## polar orthorhombic ZrO₂, fluorine interstitial (Fᵢ)
HSE results
remark: further charges may be stable
transition level above valence band (+2/+1): 0.84 eV
transition level below conduction band (+2/+1): 4.66 eV
transition level above valence band (+1/-1): 1.73 eV
transition level below conduction band (+1/-1): 3.78 eV

## La₃CuSnSe₇ [P6₃], selenium-site nitrogen (N_Se), Wyck. 2b, frac. coords. 1/3 2/3 0.19
r2SCAN+rVV10 with HSE06 band edges results
remark: further charges may be stable
transition level above valence band (0/-1): 0.58 eV
transition level below conduction band (0/-1): 1.60 eV

## KHfS₂F [P2₁/m], antisite sulfur on the fluorine sublattice (S_F)
r2SCAN with HSE06 band edges results
remark: further charges may be stable
transition level above valence band (+3/+1): 0.19 eV
transition level below conduction band (+3/+1): 2.56 eV
transition level above valence band (+1/-1): 1.68 eV
transition level below conduction band (+1/-1): 1.07 eV

## NaCdAs [Pnma], cadmium-site lithium (Li_Cd)
r2SCAN with HSE06 band edges results
transition level above valence band (0/-1): 0.02 eV
transition level below conduction band (0/-1): 0.22 eV

## Y₃ScO₆ [Cmc2₁], interstitial scandium (Scᵢ)
r2SCAN with HSE06 band edges results
remark: further charges may be stable
transition level above valence band (+3/+2): 3.66 eV
transition level below conduction band (+3/+2): 1.73 eV
transition level above valence band (+2/+1): 4.49 eV
transition level below conduction band (+2/+1): 0.90 eV

## HfOS [P2₁3], interstitial sulfur (Sᵢ)
r2SCAN with HSE06 band edges results
transition level above valence band (+2/0): 0.68 eV
transition level below conduction band (+2/0): 3.33 eV
transition level above valence band (0/-2): 3.04 eV
transition level below conduction band (0/-2): 0.97 eV

## rutile MgF2 [P42/mnm], interstitial F
r2SCAN with HSE06 band edges results
transition level above valence band (+1/0): 0.80 eV
transition level below conduction band (+1/0): 8.68 eV
transition level above valence band (0/-1): 3.17 eV
transition level below conduction band (0/-1): 6.31 eV

## rutile SnO₂ [P4₂/mnm], complex of tin-site aluminum and an oxygen monovacancy (Al_Sn–V_O)
PBE0 results
remark: at or just beyond a band edge in HSE06
transition level above valence band (+1/0): 3.30 eV
transition level below conduction band (+1/0): 0.25 eV

## RuTe₂ [Pa-3], ruthenium monovacancy (V_Ru)
r2SCAN with HSE06 band edges results
remark: further charges may be stable
transition level above valence band (+2/+1): 0.48 eV
transition level below conduction band (+2/+1): 0.26 eV
transition level above valence band (+1/0): 0.71 eV
transition level below conduction band (+1/0): 0.03 eV

## monoclinic HfO₂, complex of hafnium-site aluminum and hafnium-site indium (Al_Hf–In_Hf)
r²SCAN results
remark: the host may rearrange around Al_Hf–In_Hf(+1); a lower state of Al_Hf–In_Hf(+1) may be missing; the host may rearrange around Al_Hf–In_Hf(0)
transition level above valence band (+1/0): -0.42 eV

## ScIn(BO₃)₂ [R-3], scandium monovacancy (V_Sc)
DD-RSH-CAM results
transition level above valence band (-2/-3): 3.45 eV
transition level below conduction band (-2/-3): 4.20 eV

## HfZrO4 [Pc], interstitial O, an ordered alloy
HSE results
transition level above valence band (0/-2): 2.31 eV
transition level below conduction band (0/-2): 3.27 eV